Simulation summary

According to DD-PBE0 on HSE06 geometries, the Rh_Zr defect in baddeleyite (zirconium dioxide) (charge -2, spin 1/2, about C1 symmetry, nucleus: O with 2 Zr at 2.00 to 2.11 Å and 1 Rh at 2.15 Å, 2.15 Å from the atom with the most spin) (remark: this charge is never the stable one) has an isotropic ¹⁷O HFCC of -25.1 MHz, an electron–nuclear dipolar coupling constant T for ¹⁷O (A∥ = A_iso + 2T) of -2.67 MHz, a ¹⁷O quadrupole coupling constant of -2.98 MHz and a local spin population from Voronoi analysis of 0.018 electrons. At the DD-PBE0 on HSE06 geometries level, Ru on Al's site in alpha-Al2O3 (R-3c) (charge -2, spin 1/2, about C1 symmetry, nucleus: O with 3 Al at 1.75 to 1.90 Å and 1 Ru at 2.30 Å, 2.3 Å from the atom with the most spin) (remark: this charge is never the stable one) shows an isotropic ¹⁷O HFCC of -95.1 MHz, an electron–nuclear dipolar coupling constant T for ¹⁷O (A∥ = A_iso + 2T) of -13.1 MHz, a ¹⁷O quadrupole coupling constant of 2.57 MHz and a local spin population from Voronoi analysis of 0.087 electrons. At the PBEsol on HSE06 geometries level, Al on Hf's site next to W on Hf's site in monoclinic HfO2 (P21/c) (charge -1, spin 1, about C1 symmetry, nucleus: O with 1 W at 2.14 Å and 3 Hf at 2.15 to 2.26 Å, 2.14 Å from the atom with the most spin) shows an isotropic ¹⁷O HFCC of 1.30 MHz, an electron–nuclear dipolar coupling constant T for ¹⁷O (A∥ = A_iso + 2T) of 2.26 MHz, a ¹⁷O quadrupole coupling constant of -1.88 MHz and a local spin population from Voronoi analysis of 0.075 electrons. At the HSE06 level, a W_Hf-H_i pair in ordered Hf0.5Zr0.5O2 (Pc) (polar orthorhombic phase, Hf and Zr in alternate (001) planes, charge 0, spin 1/2, about C1 symmetry, nucleus: O with 1 H at 2.08 Å, 1 W at 2.12 Å, 2 Zr at 2.14 to 2.32 Å and 1 Hf at 2.15 Å, 2.12 Å from the atom with the most spin) shows an isotropic ¹⁷O HFCC of 3.45 MHz, an electron–nuclear dipolar coupling constant T for ¹⁷O (A∥ = A_iso + 2T) of -3.85 MHz, a ¹⁷O quadrupole coupling constant of -3.69 MHz, an asymmetry parameter of the electric-field-gradient (EFG) tensor of 0.52, a local spin population from Voronoi analysis of 0.021 electrons and a local p-channel spin population (PAW-sphere projection) of 0.001 electrons.